Calculated properties

DFT-r2SCAN predicts that Cu at the Σ11 (113)[1-10] symmetric tilt grain boundary of fcc Ir (Ir substitutional site, 1.3 Å off the boundary plane, 1 solute/0.86 nm²) (remark: this method missed its lab check) has a segregation energy ΔE_seg from a bulk Ir substitutional site (negative if bound) of -0.23 eV.